Computed values

Within LAK on r²SCAN geometries, a Ga atom (bonded to 4 O; 3.75 Å from the defect) at interstitial H (charge -1; as a hydroxyl; nearest metals Zn at 2.3 Å, Zn at 2.4 Å, Zn at 2.6 Å, Ga at 2.8 Å and Ga at 3.5 Å) in amorphous indium gallium zinc oxide with an atomic ratio of In:Ga:Zn = 1:2:1 (remark: such values missed their lab check; a learned potential made the glass; metals trap two of the electrons, and in HSE06 such forms are almost never as stable as charge +1; includes a lasting rearrangement of the glass) is found to have a C_Q(⁷¹Ga) of 15.6 MHz.
Within RPBE, C on S's site next to C on S's site in 2H-WS2 in P63/mmc (2H polytype, at the measured lattice, charge -2, D3h symmetry, local vibrational mode: the 2nd highest of 5, shared by the defect's C and C, 2-fold degenerate) is found to have a vibrational frequency in the harmonic approximation of 709 cm-1.
Within r²SCAN+rVV10, H-capped Si0.5Ge0.5(100)-(2×1) (one H per dimer atom) after uptake of 2.4 HCl per nm² (1.23 nm² surface cell) (remark: a rebuilt layer, which a real surface needn't reach; one random arrangement of the alloy; this method missed its lab check on level shifts) is found to have an E_HOMO of the slab's top half (vs. vacuum level) of -5.39 eV and a local LUMO energy in the slab's upper half (vacuum level as zero) of -3.79 eV.
Within DFT (r2SCAN), NbAl3 in I4/mmm (D0_22, uniaxial-stress compression along [100], lateral stresses relaxed to zero) (remark: past the first instability in r2SCAN) is found to have a shortest Nb–Al bond length at peak stress among bonds present in the unstrained crystal of 2.64 Å, a d_max(Nb–Al) at peak stress over pairs that are neighbors at zero strain of 3.01 Å, a shortest Al–Al bond length at peak stress among bonds present in the unstrained crystal of 2.64 Å and a largest separation of initially neighboring aluminum atoms at the highest stress reached of 2.98 Å.